{"compound": "monoclinic HfO₂", "space_group": "P2₁/c, monoclinic", "system": "(0 0 1)-oriented surface, d_slab = 10.5 Å", "method": "r2SCAN", "ionization energy [eV]": 7.48}
{"compound": "ordered Sc₀.₅Al₀.₅N", "space_group": "P3m1, trigonal", "system": "(11-20)-oriented surface, d_slab = 10.0 Å", "method": "PBEsol", "ionization energy [eV]": 4.32}
{"compound": "Ge2SeTe", "space_group": "P21/m", "system": "sheet, 2 layers", "method": "rev-vdW-DF2", "remark": "doubtful: the cells may differ in a second way, such as a distortion that only some of them made, so their differences needn't come from the stated change", "ionization energy [eV]": 4.45}
{"compound": "Ga₂AlAs₃", "space_group": "P3m1, trigonal", "system": "(11-20)-oriented surface, d_slab = 4.1 Å", "method": "SCAN", "ionization energy [eV]": 5.60}
{"compound": "HgPbSTe", "space_group": "R3m, rhombohedral", "system": "(11-20)-oriented surface, d_slab = 7.2 Å", "method": "PBEsol", "ionization energy [eV]": 5.04}
{"compound": "WSSe", "space_group": "R3m, rhombohedral", "system": "2D form, 2-layer stack", "method": "LDA+SOC", "remark": "doubtful", "ionization energy [eV]": 5.80}
{"compound": "Li₂GeO₃", "space_group": "Cmc2₁, orthorhombic", "system": "(1 0 0)-oriented surface, d_slab = 14.4 Å", "method": "HSE06@PBE", "ionization energy [eV]": 7.55}
{"compound": "B1 YN", "system": "(0 0 1)-oriented surface, d_slab = 7.3 Å", "method": "LDA", "ionization energy [eV]": 3.47}